Calculated properties

orthorhombic Al2Si2Sr3 [Immm], Sn-for-Si substitution (Sn_Si), doped with 5.56% tin by r2SCAN -> density of states within about 0.4 eV of the Fermi energy 0.285 states/eV per atom